RPBE predicts that the (100) face of BiLa4Te3 in I4/mmm, tetragonal has an adsorption energy of OH by RPBE of -1.29 eV, an adsorption energy of OOH by RPBE of 2.27 eV and an adsorption energy of OH less that of OOH by RPBE of -3.555 eV. r2SCAN gives Er5P4Se in R-3m, rhombohedral a density of 7.77 g/cm³, an energy above competing phases of 11 meV/atom and a states at Fermi level of 0.19 per eV per atom.